First-principles data

## the aqueous cleavage of the Ga-P bond of GaCl2(H2O)-PH2 (a cluster model of GaP) by HCl, 3 further explicit waters, etchant at 1 mol/L, its parts already together, a path on which the metal first binds the new group
ωB97M-V/SMD//B3LYP-D4 results
remark: this method missed its lab check; the vibrations don't confirm a saddle; includes the metal's uptake of water; the metal may hold too few waters
relative electronic energy of TS2 (Ga–Cl bond forming, separated reactants = 0): -40.2 kJ/mol